Crystal & Functional & Remark & Substitutional Ga energy relative to the most stable Ga site there [eV] & Excess energy of the Ga_Cu–V_Cu defect complex over the most favorable Ga state there [eV] & Interstitial or interstitialcy Ga defect energy, with the most stable Ga state there as zero [eV] \\
\hline
intergranular diffusion of Ga along the Σ5 (210)[001] symmetrical tilt boundary in fcc Cu & RPBE & the same calculation in r2SCAN missed its lab check & 0.00 & 0.23 & 0.24 \\